Calculated properties

crystal & space group & system & functional & remark & result \\
\hline
OH-terminated amorphous InGaZnO4 (6.9 OH nm⁻²) & - & O atom (in C2H7GaNO; bonded to H and Ga; accepting an H bond from O) of the adsorbed product of the step O-Ga(NMe2)2* + H2O → O-Ga(NMe2)(OH)* + HNMe2 (earlier: Ga(NMe2)3 monomer binds at O-H and loses NMe2 as HNMe2), surface coverage 0.86 nm⁻² & r²SCAN ΔSCF on r²SCAN+rVV10 geometries & not checked against measurements; one small patch, and a learned potential made the glass; the surface is metastable, as it has a lower form; the product may have lower forms & core-level O 1s binding-energy shift (relative to O bonded to 2 H in gaseous H2O) -3.07 eV; initial-state part of the O 1s shift (relative to O bonded to 2 H in gaseous H2O) -0.16 eV; final-state (screening) part of the O 1s shift (relative to O bonded to 2 H in gaseous H2O) -2.91 eV \\
amorphous-phase GeSe2 & - & reaction Se-Se + CH3OH → Se-OCH3 + H-Se of one molecule with one Se-Se bond, at one typical 2.34 Å bond, attacked Se bonded to 1 Se and 1 Ge, leaving Se bonded to 1 Se and 1 Ge at 98° to the bond & transition-state theory on r²SCAN+rVV10 & not checked against measurements; a learned potential made the glass; other bonds change too; may be several orders of magnitude too high; no tunnelling or back reaction & log10 of the rate constant in s⁻¹ (once the molecule is beside the bond, 25 °C) -24.8 \\
free-standing TiO2 in the rutile structure (P42/mnm, (110) slab, thickness = 6 cation layers) & - & 2 × 1 lateral supercell, no passivation, Ca_Ti ×1 and V_O ×1 per 38 Å² cell, dopants in the outermost cation plane & r²SCAN+rVV10 & this method missed its lab check & segregation energy from the film's middle (negative if favorable) -1.487 eV per Ca \\
α-quartz silicon dioxide & P3_221, No. 154 & Al_Si-As_Si complex, μ_tot(q = +1) = 1 μB, μ_tot(q = 0) = 0 μB & HISS & - & mass-weighted displacement ΔQ between the charge states (+1/0) 2.15 amu^½ Å; largest displacement of an atom between the charge states (+1/0) 0.17 Å \\
Al2O3 on the cation-terminated In0.5Ga0.5As(001) surface & - & Al atom (bonded to 3 O at 1.70 to 1.80 Å and 1 In at 2.79 Å; 1.9 Å from the defect's centre; 2.6 Å into the amorphous Al2O3 from the interface) at an O vacancy (charge 0; 0.8 Å into the amorphous Al2O3 from the interface) in a stack & r²SCAN ΔSCF on HSE06 geometries & atoms' shifts narrowly missed their lab check; one small model of the interface; the alloy is an ordered stand-in; atoms move off their sites; the frozen core made Al's shifts 12% off in test molecules & core-level Al 2p binding-energy shift (relative to the same atom without the defect) -0.65 eV \\
cyclo[CCH2CH2CHCHCH2CH2CH] coadsorbed with 3.9 preadsorbed N atoms per nm² on Ir(111) & - & periodic surface cell of 1.03 square nanometres & rev-vdW-DF2 & the layer rearranges into a higher form than its reference, and a lower one may exist & shortest bond from adsorbate C to surface Ir 2.06 Å; longest C-C bond length within the adsorbate 1.55 Å \\
pristine W(110) & - & W atom (in Cl4W; bonded to 4 Cl, and to 4 W of the surface) of reacted WCl6 (split into Cl4W (on W) and 2 × Cl (on W)), surface coverage 0.88 nm⁻² & RPBE ΔSCF on r²SCAN+rVV10 geometries & not checked against measurements; other products may be lower; less sure for a transition metal in a compound & core-level W 4f7/2 binding-energy shift (relative to W bonded to 6 Cl in gaseous WCl6, after adding the adsorbate-free surface's work function) -6.32 eV \\
H/Ge(100)-(2×1) with H-Ge-Ge-H dimers & - & etch step (*Ge)2(*GeH)Ge• + CCl4(g) → (*Ge)2(*GeH)GeCl + CCl3(g) (the dangling bond taking Cl from CCl4), lateral cell size: 1.28 nm² & transition-state theory on r²SCAN+rVV10 & this method missed its lab check on barriers; semilocal DFT tends to lower or remove radicals' barriers & log10 of the rate of crossing the barrier in s⁻¹ (from the gas at 1 Torr, per free site, 250 °C) 4.5; log10 of the rate of crossing the barrier in s⁻¹ (from the gas at 1 Torr, per free site, 600 °C) 3.8 \\
Zn2SnO4 (P4122) with Mo on 6.25% of the Zn sites (1.5×10²¹ cm⁻³) & - & periodic array of neutral dopants, site beside 6 O, at the undoped r2SCAN lattice, no spin-orbit coupling & LAK on r²SCAN geometries & the same calculation in HSE06 missed its lab check & theoretical change in the band gap (undoped host with as many electrons in jellium) -0.008 eV; rise of the absorption edge (undoped host with as many electrons in jellium) 1.353 eV; optical effective mass (undoped host with as many electrons in jellium) 0.465 m_e; unscreened plasma energy (undoped host with as many electrons in jellium) 2.14 eV \\
pristine Rh(111) & - & ordered monolayer of the thiol C12H10S (R-SH → RS* + ½ H2, R = biphenyl-4-yl) & rev-vdW-DF2 & not checked against measurements; a small difference, which magnifies errors & reaction energy per added molecule (on going from 3.22 to 4.02 per nm², negative if favourable) -2.3 eV; reaction energy per added molecule (on going from 4.02 to 4.60 per nm², negative if favourable) -1.0 eV \\
a-In-Zn-O (cation ratio In:Zn = 1:1) & - & O atom (bonded to 2 In and 2 Zn; 2.89 Å from the defect) at interstitial H (charge -1; as a hydroxyl; nearest metals In at 2.6 Å, Zn at 2.6 Å, In at 2.6 Å, In at 2.9 Å and Zn at 2.9 Å) & r2SCAN & such values missed their lab check; a learned potential made the glass; metals trap two of the electrons, and in HSE06 such forms are almost never as stable as charge +1; includes a lasting rearrangement of the glass & quadrupole coupling C_Q of ¹⁷O -2.24 MHz; field-gradient asymmetry η 0.81 \\
subsurface interstitial Si under the Al-terminated Al3Ti(110) surface & - & 1.4 Si atoms/nm², most stable site 2.15 to 5 Å deep & RPBE on rescaled rev-vdW-DF2 geometries & the same calculation in rev-vdW-DF2 missed its lab check on pure metals; metastable, as a structure with a displaced host atom lies over 1 eV lower; reference state: metastable, as a structure with a displaced host atom lies lower & energy relative to Si on the surface 1.41 eV \\
MFM capacitor at V = 0 (film: Pca21 HfO2 (111), both electrodes: Co (0001)) & - & 6 cation planes thick, hcp Co strained to fit the film, abrupt single-domain model, polarization counted from cubic fluorite, planes counted from the interface that the polarization points away from & r²SCAN+rVV10 & not checked against measurements; an electrode reconstructed & density of states at the Fermi level in cation plane 1 0.039 per eV per cation; density of states at the Fermi level in cation plane 2 0.0021 per eV per cation; density of states at the Fermi level in cation plane 3 0.00013 per eV per cation; density of states at the Fermi level in cation plane 4 0.00025 per eV per cation; density of states at the Fermi level in cation plane 5 0.0043 per eV per cation; density of states at the Fermi level in cation plane 6 0.086 per eV per cation \\
gaseous MoMe(CO)3 & - & name: tricarbonyl(methyl)molybdenum & binary-encounter-Bethe (BEB) theory on G0W0 levels//ωB97X-D3(BJ) & not checked against measurements & total electron-impact ionization cross section at 50 eV 17.1 Å²; total electron-impact ionization cross section at 70 eV 18.4 Å²; total electron-impact ionization cross section at 100 eV 18.2 Å²; total electron-impact ionization cross section at 200 eV 15.0 Å²; total electron-impact ionization cross section at 500 eV 9.04 Å²; total electron-impact ionization cross section at 1000 eV 5.55 Å² \\
Cu2Al3 & P-3m1 & free-standing 1.23 nm thick (11-20) film, 6 atomic layers, 300 K, current along [0001] & RPBE on rescaled r²SCAN geometries & not checked against measurements & ballistic conductance per width 8.47 G₀/nm; ballistic conductance per cross-sectional area 0.524 ×10¹⁵ S/m²; ratio to the bulk's ballistic conductance per area 0.854; ratio to the bulk's conductivity (at the same constant relaxation time) 0.714 \\
the aqueous cleavage of the Si-N bond of Si(OSiH3)2(NH2)-NHSiH3 (a cluster model of silicon oxynitride) by H2F3⁻ & - & 3 further explicit waters, etchant at 1 mol/L, associative path & PBE0-D3(BJ)/SMD//B3LYP-D4 & this method missed its lab check & Gibbs energy of the reactant complex relative to the separated reactants (25 °C) 18.8 kJ/mol; Gibbs energy of the first transition state relative to the separated reactants (Si-F forms, 25 °C) 32.3 kJ/mol; Gibbs energy of the first intermediate relative to the separated reactants (adduct, 25 °C) -25.1 kJ/mol; Gibbs energy of the second intermediate relative to the separated reactants (adduct, 25 °C) -0.1 kJ/mol; Gibbs energy of the third transition state relative to the separated reactants (Si-F forms, 25 °C) 26.8 kJ/mol; Gibbs energy of the third intermediate relative to the separated reactants (adduct, 25 °C) -48.8 kJ/mol \\
step TiI4* + SiI3* → TiI3* + SiI4* on the Si-terminated (210) facet of TiSi (axes b < c < a) & - & - & optB88-vdW//rev-vdW-DF2 & the same calculation in rev-vdW-DF2 missed its lab check; an adsorbate has partly split; further bonds break past the saddle & activation barrier from the separately adsorbed reactants 0.51 eV \\
wurtzite ZnO & P63mc & As on O's site, net spin 1 μB at charge 0 and 0 μB at charge -1 & DD-r²SCAN & - & mass-weighted displacement ΔQ between the charge states (0/-1) 2.39 amu^½ Å; largest displacement of an atom between the charge states (0/-1) 0.11 Å \\
Al[CH3C(NCH3)2]Cl2 adsorbed at the Al-terminated (100) facet of NiAl & - & Me-amd: N,N'-dimethylacetamidinate & rev-vdW-DF2 & - & shortest bond from adsorbate Al to surface Al 2.54 Å; shortest bond from adsorbate N to surface Al 2.00 Å; shortest bond from adsorbate C to surface Al 2.13 Å; shortest bond from adsorbate Cl to surface Al 2.34 Å; Al-N bond length within the adsorbate 2.01 Å; longest C-N bond length within the adsorbate 1.55 Å \\
layered hexagonal (held flat) GaN with Sr on 4.17% of the cation sites and Ti on 4.17% of the cation sites & - & stress-free, one quasi-random Ga44Sr2Ti2N48 cell & r2SCAN & not checked against measurements & energy relative to the wurtzite phase 447.3 meV per formula unit \\
boron nitride (BN) & F-43m, No. 216 & C_N-C_N complex, charge 0, atom: B with 2 N at 1.51 Å and 2 C at 1.63 Å, 1.6 Å from the defect & r²SCAN ΔSCF & such values missed their lab check, which had only other elements; less sure, as charge may have moved towards the hole & core-level B 1s binding-energy shift (relative to the perfect crystal) -1.26 eV; final-state (screening) part of the B 1s shift (relative to the perfect crystal) -0.66 eV \\
4H-SiC & P63mc & N on C's site next to P on Si's site, 4H polytype, charge 0, Cs symmetry, local vibrational mode: the highest of 3, mostly of atoms other than the defect's P and N, in a phonon gap & r2SCAN & its lab check passed, but had no case like this & harmonic wavenumber 696 cm-1 \\
(110)-oriented silicon passivated with one hydrogen atom on each topmost atom & - & ordered monolayer of the alkyne C10H18 (Si-H* + R-C≡CH → Si-CH=CHR*, R = octyl), 3.19 molecules/nm², 2 per cell & rev-vdW-DF2 & this kind of calculation missed its lab check; such tilts were far too large & mean tilt of the tails from the surface normal 56.5 degrees \\
monoclinic ZrO2 & P21/c & Ta on Zr's site next to Y on Zr's site, in its lowest form at each charge & HSEsol & the supercell may bias an open shell's anisotropy; not checked against measurements & slope of the formation energy with tensile biaxial strain in the (001) plane (charge +1, Fermi level at the valence band top) -37 meV/%; slope of the formation energy with tensile strain under uniaxial stress along [100] (charge +1, Fermi level at the valence band top) 5 meV/% \\
Fe & Im-3m & B trapped at a vacancy, ferromagnetic & r²SCAN on rescaled RPBE geometries & not checked against measurements; this functional tends to overestimate metals' moments & log10 of the vacancies per host atom needed to trap half of the B (100 °C) -29.1; log10 of the vacancies per host atom needed to trap half of the B (400 °C) -16.5; log10 of the vacancies per host atom needed to trap half of the B (800 °C) -10.8 \\
reaction SiIOCH(CH2N(CH3)2)(CH3)* → dmap* + SiI* on Ni/Si-terminated NiSi(010) (axes b < a < c) & - & dmap: 1-dimethylamino-2-propoxide & optB88-vdW//rev-vdW-DF2 & not checked against measurements & reaction energy (each species adsorbed separately) -0.28 eV \\
splitting of surface-bound SiH3CH3 into adsorbed SiH2CH3 and one hydrogen adatom on the silicon-terminated (10-12) face of NbSi2 precovered with 6.5 bromine atoms per square nanometer & - & periodic surface cell of 1.53 square nanometres & RPBE//rev-vdW-DF2 & the surface itself rearranges; it binds differently on the clean surface & energy of the transition state less that on the clean surface, both relative to the gas 1.45 eV \\
reaction [Cd(C3H4N2)(H2O)5]²⁺ + C3H4N2 ⇌ [Cd(C3H4N2)2(H2O)4]²⁺ + H2O in aqueous solution & - & ligand, in any protonation state: pyrazole & r²SCAN-D4/SMD//B3LYP-D4 with 12 explicit outer waters & the same calculation in ωB97M-V/SMD missed its lab check; the method's mean absolute error on like measurements is 2.9 log units & log10 of the binding constant at 25 °C 2.4 \\
copper (Cu) & Fm-3m, No. 225 & cleavage along a (100) plane decorated with N interstitials, N areal density 3.92 nm⁻², i.e. 1 per 4 in-plane primitive cells, uncharged cell, interlayer spacing 1.79 Å at the cut & r2SCAN & not checked against measurements & change in the rigid work of separation per N atom (from the pure crystal's) -1.48 eV; peak traction (in rigid separation) 18.7 GPa; relative change in the peak traction (from the pure crystal's) -20.4 % \\
Cd-substituted SiGe (F-43m, 3.12% Cd occupancy on the Ge site, 7.3×10²⁰ cm⁻³) & - & periodically doped ordered alloy, neutral impurities, r2SCAN cell parameters from before doping & r2SCAN & not checked against measurements & mean linear lattice strain if the cell were freed 0.211 %; linear lattice strain per dopant density 2.87 Å³; theoretical change in the band gap from the dopants' lattice strain alone 0.010 eV \\
ligand-exchange pathway from RuCl4 + GeH4 to RuHCl3 + GeH3Cl in the gas phase & - & - & ωB97X-D3(BJ) & - & Ge-Cl distance (new bond in the second product) 2.15 Å; Ge-Cl Mayer bond order (new bond in the second product) 1.01; Hirshfeld charge on the Ge in the second product 0.33 e \\
TiSi2 & Cmcm & Y migration by the vacancy mechanism, on Ti's site, paired with a vacancy of Ti, axes a < c < b & PBEsol on r²SCAN geometries & not checked against measurements & solute-vacancy binding energy (positive if they attract) 0.09 eV \\